{"compound": "Sr2AuZn", "space_group": "R3m", "method": "hybrid DFT (HSE06)", "atomic volume [Å3/atom]": 35.6}